Simulation summary

HSE06 (partly with r2SCAN force constants) + T-matrix and Boltzmann transport run on ZnSe, C substituting for Zn, charge state 0, 1×10²⁰ defects per cm³ (remark: the same calculation in r2SCAN missed its lab check; from a small supercell, whose images affect the defect strongly) finished: lattice thermal conductivity at 300 K (free paths limited by boundaries to 20 nm) = 3.08 W/(m K), lattice thermal conductivity at 300 K (free paths limited by boundaries to 100 nm) = 4.88 W/(m K), lattice thermal conductivity at 300 K (free paths limited by boundaries to 1000 nm) = 6.66 W/(m K)
PBEsol (partly with r2SCAN force constants) + T-matrix and Boltzmann transport run on beta-Ga2O3, C substituting for O, threefold (two tetrahedral Ga neighbors) O site, charge -1, 1 unpaired electron, no free-carrier scattering, 1e20 defects/cm³, axes b < c < a (remark: the same calculation in r2SCAN missed its lab check on dopants that give free carriers; the defect's scattering is probably a little low; leaves out scattering by the defect's spin or reorientation) finished: lattice thermal conductivity at 300 K (along a) = 12.1 W/(m K), lattice thermal conductivity at 300 K (along b) = 20.0 W/(m K), lattice thermal conductivity at 300 K (perpendicular to a and b) = 15.8 W/(m K)